Computed values

La2LuScO6 (P3m1)
functional: HSE06
unit cell dimension a: 3.726 angstrom
c-axis length: 11.83 angstrom
mass per unit volume: 6.934 g cm⁻³
⟨dNN⟩: 2.233 angstrom
smallest interatomic separation: 1.989 angstrom

WMn2Si (Fm-3m), (110) surface, 8.1 Å film
functional: HSE06
remark: doubtful
work function φ: 4.65 eV

YScAg4 (Cmmm), (100) surface, 7.6 Å film
functional: PBEsol
mean density of states in a window of roughly ±0.2 eV centred on EF: 0.743 states/eV per atom

Ti2Ta4Nb (P-1), (010) surface, 12.2 Å film
functional: PET-MAD-S 1.6 (machine-learned potential)
γ_surf: 2.55 J/m²

TiTa₂W₈ (C2/m)
functional: vdW-DF3-opt1
mean density of states in a window of roughly ±0.4 eV centred on EF: 0.541 states/eV per atom

CsMg₄As₃ (P4/mmm), neutral Cs vacancy, supercell of 32 atoms
functional: LAK
calculated largest gap near EF: 1.863 eV
calculated electronic gap between occupied and empty levels: 0.000 eV

La₂CoPtGe₄ (Amm2), (110) surface plane, 4.6-Å-thick slab
functional: vdW-DF
calculated Eg: 0.00 eV

IrNiSi (F4̄3m), Zn-for-Si substitution, 1/8 substitution
functional: rev-vdW-DF2
mean density of states in a window of roughly ±0.4 eV centred on EF: 0.523 states/eV per atom

MnAl2 (Cmcm), Pb substituting for Al (next to 6 Al and 6 Mn), 1 in 24
functional: HSE06
remark: not the ground state
mean density of states in a window of roughly ±0.4 eV centred on EF: 0.395 states/eV per atom
spin polarisation near the Fermi level: -18.69 %
net μ_spin per cell: 43.8 μB
maximum spin magnetic moment on a single atom: 4.054 μB

V₄MoRh₅ (P4/mmm), Ti-for-vanadium substitution (site 1 of 2), 25% Ti-doped
functional: PBEsol
mean density of states in a window of roughly ±0.4 eV centred on EF: 1.025 states/eV per atom

LaYIr₂P₂O₂ (P4mm), S-for-P substitution (site 1 of 2), 1/8 substitution
functional: PET-MAD-S 1.6 (machine-learned potential)
substitution energy E_sub: 0.94 eV

Cs₂IrPdO₆ (P3̄m1), neutral interstitial Pd, 30-atom cell, μi = μi(pure element)
functional: r2SCAN
remark: not the ground state
E_f: 0.96 eV